With DFT-HSE06, we obtain for B6CrV2 (P6/mmm) a calculated bandgap energy of 0.0 eV.
Calculations on a two-dimensional (2D) nanosheet of CuNb2Se6 (C2/m) (1 monolayer) with HSE06+D3(BJ) yield a calculated bandgap energy of 0.0 eV.
Calculations on ordered Sc2Te0.25Se0.75 (Amm2) with DFT-PBEsol yield a calculated bandgap energy of 0.0 eV.
With PBEsol+DMFT, we obtain for Co3Ni2Pd (P4/mmm) a calculated bandgap energy of 0.0 eV.
Calculations on BBrCl4Sc4 (C2/m) with HSEsol yield a calculated bandgap energy of 0.0 eV.
With WC, we obtain for Ta2PtAl3 (P63/mmc) a calculated bandgap energy of 0.0 eV.
With optPBE-vdW, we obtain for the In2Pd2Zn (100) surface (P4/mbm) (6.9 Å thin film) a calculated bandgap energy of 0.0 eV.
Calculations on zirconium germanate (ZrGeO4) (P2_1/c) with HSE06@PBE yield a calculated bandgap energy of 4.4 eV.
Calculations on CuNiPt7 (Imm2) with DFT-r2SCAN yield a calculated bandgap energy of 0.0 eV.
Calculations on the Al3Cu2Sr4 (110) surface (C2/m) (7.8 Å thin film) with r2SCAN+SOC yield a calculated bandgap energy of 0.0 eV.
Calculations on AsNpS (P4/nmm) with DFT-HSE06 yield a calculated bandgap energy of 0.0 eV.
Calculations on LaY3Zr4O14 (R-3m) with DFT-HSE06 yield a calculated bandgap energy of 4.7 eV.